DFT results

* monoclinic sodium actinium plutonium telluride Na2AcPuTe4 in P2/m, monoclinic: r2SCAN+rVV10 distance between the nearest plutonium and tellurium atoms 3.17 Å, distance between the nearest sodium and tellurium atoms 3.21 Å, distance between the nearest actinium and tellurium atoms 3.30 Å